First-principles data

According to r2SCAN meta-GGA, SrHgBr3 [No. 161] has a volume per atom of 35.8 A^3/atom.